DFT results

We ran optB86b-vdW on WSSe bilayer on the AbA BcB-to-AbA CaC sliding path, upper layer Se-W-S and lower layer S-W-Se (bottom to top) (layers pressed together at 2 GPa, registry given from bottom to top, anions as capital letters) (remark: not checked against measurements; sensitive to the choice of valence shells) and found that its interlayer slip barrier is 25.73 meV per unit cell, its area-normalised energy barrier to interlayer sliding is 2.845 meV/Å^2 and its interlayer shear strength is 768 MPa.

We ran r²SCAN+rVV10 on α-In2Se3-prototype In2S3 bilayer (top layer fourfold side up, bottom layer fourfold side down) sliding from AbBcA BaCcB to AbBcA CbAaC (ε_xx = ε_yy = +2%, atomic planes listed from the bottom, A/B/C for anions and a/b/c for cations) (remark: not checked against measurements; a change to the β form may be easier than sliding) and found that its interlayer slip barrier is 25.18 meV per unit cell and its area-normalised energy barrier to interlayer sliding is 1.868 meV/Å^2.

When a parallel bilayer of CdI2-type ZnBr2 on SnS2 sliding from AbC AbC to AbC BcA stacking (stacking order: bottom → top, anions: uppercase, in-plane lattices: strained to match) is calculated with r²SCAN+rVV10 (remark: not checked against measurements), the interlayer sliding barrier out of the AbC AbC stacking is 13.67 meV per unit cell, the sliding energy barrier per unit area, starting from AbC AbC stacking is 1.165 meV/Å^2 and the sliding barrier starting from the AbC BcA stacking configuration is 10.81 meV per unit cell.

When a parallel MoS2 bilayer whose stacking order changes from AbA BcB to AbA CaC as one layer slides over the other (layers pressed together at 8 GPa, registry given from bottom to top, anions as capital letters) is calculated with rev-vdW-DF2 (remark: not checked against measurements; this method probably binds layers somewhat too strongly), the interlayer slip barrier is 60.77 meV per unit cell and the area-normalised energy barrier to interlayer sliding is 7.014 meV/Å^2.